At the PBEsol+D3 level, a neutral Se vacancy defect (Vac(Se)) (site 2 of 2) in KBiSe2 (space group R3m) (28-atom supercell, referenced to the pure elements) (remark: doubtful: it includes the strain energy of another functional's geometry) shows an E_f of 2.46 eV.
At the rev-vdW-DF2 level, a neutral Ti vacancy defect (Vac(Ti)) (next to 1 N and 2 O) in Ti8N4O (space group P-4m2) (26-atom supercell, referenced to the pure elements) (remark: doubtful: it includes the strain energy of another functional's geometry) shows an E_f of 2.62 eV.